Computed values

NiMn₂Sb₂O₁₀ [P4₂/mnm] / r2SCAN+U / calculated density: 6.11 g cm⁻³ / E_compound − E_competing phases: 37 meV per atom
Mn₄O₅(OH)₃ [P1] / r2SCAN+U / calculated density: 4.50 g cm⁻³ / E_compound − E_competing phases: 21 meV per atom